{"compound": "splitting of Zn(C2H5)2F* into co-products Zn(C2H5)F* and C2H5* on the (110) face of tungsten", "method": "rev-vdW-DF2", "length of the breaking Zn-C bond in the transition state [Å]": 2.43, "abs(ν_imag) at the TS, rigid slab [1/cm]": 212, "total net Bader charge of the adsorbed species in the TS geometry [e]": -0.83, "ZPVE correction to the forward barrier height [eV]": -0.02}
{"compound": "the reaction Zn(C2H5)(dmap)* → Zn(dmap)* + C2H5* on Cu(111)", "system": "dmap: 1-dimethylamino-2-propoxide", "method": "rev-vdW-DF2", "length of the breaking Zn-C bond in the transition state [Å]": 2.46, "abs(ν_imag) at the TS, rigid slab [1/cm]": 115, "total net Bader charge of the adsorbed species in the TS geometry [e]": -0.09, "ZPVE correction to the forward barrier height [eV]": -0.01}